Computed values

At the r²SCAN+rVV10 level, PdSnSe4 (P2/m) (remark: metallic, and in good metals electrons carry most of the heat) shows a K/μ of 1.88, a longitudinal speed of sound of 3.24 km s⁻¹, a shear-wave speed c_s of 1.81 km s⁻¹, a mean acoustic wave velocity of 2.01 km s⁻¹, a Debye temperature θ_D of 210 K and a glass limit of κ_lat of 0.47 W/mK. At the DFT (r2SCAN) level, BaHf(PO4)2 (P-3m1) shows a K/μ of 1.63, a longitudinal speed of sound of 5.34 km s⁻¹, a shear-wave speed c_s of 3.11 km s⁻¹, a mean acoustic wave velocity of 3.45 km s⁻¹, a Debye temperature θ_D of 416 K and a glass limit of κ_lat of 1.1 W/mK. At the DFT (r2SCAN) level, BaCaPd4In2 (P-6m2) (remark: metallic, and in good metals electrons carry most of the heat) shows a K/μ of 2.20, a longitudinal speed of sound of 3.38 km s⁻¹, a shear-wave speed c_s of 1.80 km s⁻¹, a mean acoustic wave velocity of 2.01 km s⁻¹, a Debye temperature θ_D of 210 K and a glass limit of κ_lat of 0.48 W/mK. According to DFT (r2SCAN), V6NiSb (Pm-3) (remark: metallic, and in good metals electrons carry most of the heat) has a K/μ of 2.10, a longitudinal speed of sound of 6.49 km s⁻¹, a shear-wave speed c_s of 3.50 km s⁻¹, a mean acoustic wave velocity of 3.91 km s⁻¹, a Debye temperature θ_D of 486 K and a glass limit of κ_lat of 1.3 W/mK. At the DFT (r2SCAN) level, SrNiS2 (P4/nmm) shows a K/μ of 2.15, a longitudinal speed of sound of 4.68 km s⁻¹, a shear-wave speed c_s of 2.51 km s⁻¹, a mean acoustic wave velocity of 2.80 km s⁻¹, a Debye temperature θ_D of 306 K and a glass limit of κ_lat of 0.73 W/mK. At the DFT (r2SCAN) level, Sr2Cu2O5 (Ima2) (remark: metallic, and in good metals electrons carry most of the heat) shows a K/μ of 2.89, a longitudinal speed of sound of 5.36 km s⁻¹, a shear-wave speed c_s of 2.61 km s⁻¹, a mean acoustic wave velocity of 2.93 km s⁻¹, a Debye temperature θ_D of 371 K and a glass limit of κ_lat of 1.1 W/mK. At the DFT (r2SCAN) level, TiNiRh4Zn2 (P4/mmm) (remark: metallic, and in good metals electrons carry most of the heat) shows a K/μ of 2.36, a longitudinal speed of sound of 5.73 km s⁻¹, a shear-wave speed c_s of 2.98 km s⁻¹, a mean acoustic wave velocity of 3.34 km s⁻¹, a Debye temperature θ_D of 419 K and a glass limit of κ_lat of 1.2 W/mK. At the DFT (r2SCAN) level, VPd2Au2 (I4/mmm) (remark: metallic, and in good metals electrons carry most of the heat) shows a K/μ of 3.76, a longitudinal speed of sound of 3.97 km s⁻¹, a shear-wave speed c_s of 1.76 km s⁻¹, a mean acoustic wave velocity of 1.99 km s⁻¹, a Debye temperature θ_D of 236 K and a glass limit of κ_lat of 0.66 W/mK.